1. Ba/W co-doped tetragonal ZrO2 (P42/nmc) with 6.25% Ba and 6.25% W on the cation sites, fully relaxed Zr28Ba2W2O64 supercell, one special quasi-random structure: DFT-PBEsol (remark: the same calculation in r2SCAN+rVV10 missed its lab check; the tetragonal cell is distorted, and is tetragonal only on average) mean static permittivity (at fixed strain) 42.7, lowest principal static permittivity (at fixed strain) 25.7, middle principal static permittivity (at fixed strain) 46.0, highest principal static permittivity (at fixed strain) 56.3